Computed values

Task: estimate the r2SCAN meta-GGA result for Hf₂FeIr₂CuGa₂ (space group P4̄m2, tetragonal).
Answer: calculated bandgap energy 0.00 eV